First-principles data

Ca2Y2BeN4 in I4/mmm
functional: DFT-r2SCAN
net spin moment: 0.00 μ_B/atom

Cs2MnP2O7 in Cm
functional: DFT-HSE06
net spin moment: 0.00 μ_B/atom

La2I3 in R-3m
functional: DFT-PBE
net spin moment: 0.16 μ_B/atom

P4 Se4 in C2/c
functional: r²SCAN+D4
net spin moment: 0.00 μ_B/atom